First-principles data

When a 2-atom Cu cluster on Si(100)-(2×1), with one NH2 and one H on each dimer, and every NH2 on the same side of the row is calculated with r2SCAN+rVV10 (remark: this method missed its lab check; reactions weren't searched for, so a lower one may exist), the ΔE (surface-bond-breaking vs lowest-energy intact configuration) is -0.81 eV.

When Mn_6/m-HfO2(-111) (clean surface) is calculated with r2SCAN+rVV10 (remark: this method missed its lab check; reactions weren't searched for, so a lower one may exist), the ΔE (surface-bond-breaking vs lowest-energy intact configuration) is 0.06 eV.

We ran r2SCAN+rVV10 on an Rh_2 cluster adsorbed on the α-cristobalite SiO2(101) surface at a coverage of 4.9 single silanols/nm² (remark: this method missed its lab check; reactions weren't searched for, so a lower one may exist) and found that its ΔE (surface-bond-breaking vs lowest-energy intact configuration) is -1.04 eV.